First-principles data

Within r2SCAN+D4 with independent particles and r2SCAN+D4's gap, SbSeI (antimony selenide iodide) in P3m1, No. 156 (gap: own, wavelength: 589, thickness: 500) is found to have an ion-clamped dielectric constant within the independent-particle approximation (IPA) of 12.48.
Ba2La3P3H4 in I4/mmm was studied in r2SCAN with independent particles and G0W0's gap, where its ion-clamped dielectric constant within the independent-particle approximation (IPA) equals 10.13.
Within r2SCAN+rVV10 with independent particles and r2SCAN+rVV10's gap, ZnTe (zinc telluride) in P6₄22, No. 181 is found to have an ion-clamped dielectric constant within the independent-particle approximation (IPA) of 11.07 and a spread of the absorption onset energy E_onset between polarisations of 0.72 eV. In the lab, ZnTe (cubic, F-43m) shows an electronic permittivity of 7.3 (300 K).
Within r2SCAN+rVV10 with independent particles and HSE06's gap, Ag1 F1 Sr1 Te1 in P4/nmm, No. 129 is found to have an ion-clamped dielectric constant within the independent-particle approximation (IPA) of 6.05, a spread of the absorption onset energy E_onset between polarisations of 1.10 eV, a photovoltaic efficiency limit for an absorber thickness of 500 nm of 14.8 % and an α at λ = 589 nm of 0.00 per μm.
Within r2SCAN with independent particles and HSE06's gap, Br1 I1 Pd1 in P2₁/c, No. 14 (gap: HSE06, wavelength: 589, thickness: 500) is found to have an ion-clamped dielectric constant within the independent-particle approximation (IPA) of 11.66.
In2 Se6 Zn3 in R3, No. 146 was studied in r2SCAN+rVV10 with independent particles and HSE06's gap, where its ion-clamped dielectric constant within the independent-particle approximation (IPA) equals 6.57, its spread of the absorption onset energy E_onset between polarisations equals 0.07 eV, its photovoltaic efficiency limit for an absorber thickness of 100 nm equals 12.8 % and its α at λ = 589 nm equals 2.71 per μm.
Within r2SCAN with independent particles and HSE06's gap, As2 Ca1 O6 in P3̄1m, No. 162 is found to have an ion-clamped dielectric constant within the independent-particle approximation (IPA) of 3.27, an Abbe number of 57.0, a spread of the absorption onset energy E_onset between polarisations of 0.03 eV and an α at λ = 589 nm of 0.00 per μm.
Rb1 S2 Sb1 in C2/c, No. 15 (gap: own, wavelength: 589, thickness: 500) was studied in r2SCAN with independent particles and r2SCAN's gap, where its ion-clamped dielectric constant within the independent-particle approximation (IPA) equals 5.51.
KAuSe2 in P4/mbm was studied in r2SCAN+rVV10 with independent particles and r2SCAN+rVV10's gap, where its ion-clamped dielectric constant within the independent-particle approximation (IPA) equals 9.06 and its spread of the absorption onset energy E_onset between polarisations equals 0.01 eV.
Within r2SCAN+rVV10 with independent particles and HSE06's gap, chalcopyrite copper gallium ditelluride in I4̄2d, No. 122 is found to have an ion-clamped dielectric constant within the independent-particle approximation (IPA) of 10.16, a spread of the absorption onset energy E_onset between polarisations of 0.03 eV, a photovoltaic efficiency limit for an absorber thickness of 500 nm of 30.6 % and an α at λ = 589 nm of 7.45 per μm. In the lab, it shows an electronic permittivity of 8 (298 K, from refractive index squared).
Within r2SCAN+rVV10 with independent particles and HSE06's gap, BaGe3Te4 in R-3m is found to have an ion-clamped dielectric constant within the independent-particle approximation (IPA) of 22.73, a spread of the absorption onset energy E_onset between polarisations of 0.30 eV, a photovoltaic efficiency limit for an absorber thickness of 30 nm of 22.7 % and an α at λ = 589 nm of 63.90 per μm.
Within r2SCAN with independent particles and G0W0's gap, antifluorite dimagnesium silicide is found to have an ion-clamped dielectric constant within the independent-particle approximation (IPA) of 12.69 and a spread of the absorption onset energy E_onset between polarisations of 0.00 eV. As measured, it has an electronic permittivity of 13.3.
Ba1 Cu1 Na1 O3 in Cmcm, No. 63 (gap: HSE06, wavelength: 675, thickness: 500) was studied in r2SCAN+rVV10 with independent particles and HSE06's gap, where its ion-clamped dielectric constant within the independent-particle approximation (IPA) equals 5.84.
Cu1 Rb1 Se1 in P6₃/mmc, No. 194 was studied in r2SCAN+rVV10 with independent particles and HSE06's gap, where its ion-clamped dielectric constant within the independent-particle approximation (IPA) equals 5.76, its spread of the absorption onset energy E_onset between polarisations equals 2.37 eV, its photovoltaic efficiency limit for an absorber thickness of 500 nm equals 33.0 % and its α at λ = 589 nm equals 6.27 per μm.
Zn4Ge3Mo3O16 in Pmc21 was studied in r2SCAN with independent particles and HSE06's gap, where its ion-clamped dielectric constant within the independent-particle approximation (IPA) equals 5.17, its Abbe number equals 13.8, its spread of the absorption onset energy E_onset between polarisations equals 0.05 eV, its photovoltaic efficiency limit for an absorber thickness of 500 nm equals 3.3 % and its α at λ = 589 nm equals 0.00 per μm.
Within r2SCAN+rVV10 with independent particles and HSE06's gap, Na₂O₂ (disodium peroxide) in P6̄2m, No. 189 is found to have an ion-clamped dielectric constant within the independent-particle approximation (IPA) of 2.33, an Abbe number of 49.6, a spread of the absorption onset energy E_onset between polarisations of 1.08 eV and an α at λ = 589 nm of 0.00 per μm.
Within an independent-particle absorption spectrum (r2SCAN, shifted to HSE06's gap), B1 C1 P1 Si1 in R3m, No. 160 is found to have an ion-clamped dielectric constant within the independent-particle approximation (IPA) of 7.46, a static birefringence Δn (IPA) of 0.044, a static refractive index in the independent-particle approximation of 2.73, a spread of the absorption onset energy E_onset between polarisations of 0.69 eV and a calculated energy of the absorption threshold above the fundamental gap of 1.46 eV.
Ca1 S4 Si1 Sn1 in P2₁, No. 4 was studied in r2SCAN+rVV10 with independent particles and HSE06's gap, where its ion-clamped dielectric constant within the independent-particle approximation (IPA) equals 6.66, its spread of the absorption onset energy E_onset between polarisations equals 0.46 eV, its photovoltaic efficiency limit for an absorber thickness of 500 nm equals 10.1 % and its α at λ = 589 nm equals 0.00 per μm.
Ga1 In1 Se2 in R3m, No. 160 (gap: HSE06, wavelength: 821, thickness: 500) was studied in r2SCAN with independent particles and HSE06's gap, where its ion-clamped dielectric constant within the independent-particle approximation (IPA) equals 7.05.
CsYHgTe3 in Cmcm (gap: own, wavelength: 2000, thickness: 500) was studied in r2SCAN+rVV10 with independent particles and r2SCAN+rVV10's gap, where its ion-clamped dielectric constant within the independent-particle approximation (IPA) equals 7.73.
Within r2SCAN with independent particles and HSE06's gap, K4 Se4 Zr1 in P4̄3m, No. 215 is found to have an ion-clamped dielectric constant within the independent-particle approximation (IPA) of 4.05, an Abbe number of 11.3, a spread of the absorption onset energy E_onset between polarisations of 0.00 eV and an α at λ = 589 nm of 0.00 per μm.
Nb2 O12 Ti3 Zn1 in Cmmm, No. 65 was studied in r2SCAN with independent particles and HSE06's gap, where its ion-clamped dielectric constant within the independent-particle approximation (IPA) equals 5.73, its Abbe number equals 16.6, its spread of the absorption onset energy E_onset between polarisations equals 0.15 eV and its α at λ = 589 nm equals 0.00 per μm.
UO2F2 in R-3m was studied in r2SCAN+rVV10 with independent particles and HSE06's gap, where its ion-clamped dielectric constant within the independent-particle approximation (IPA) equals 2.84, its Abbe number equals 59.6, its photovoltaic efficiency limit for an absorber thickness of 500 nm equals 0.0 % and its α at λ = 589 nm equals 0.00 per μm.
SrZnO₂ (strontium zincate) in Pnma, No. 62 was studied in r2SCAN with independent particles and HSE06's gap, where its ion-clamped dielectric constant within the independent-particle approximation (IPA) equals 3.60, its Abbe number equals 30.8, its spread of the absorption onset energy E_onset between polarisations equals 0.27 eV and its α at λ = 589 nm equals 0.00 per μm.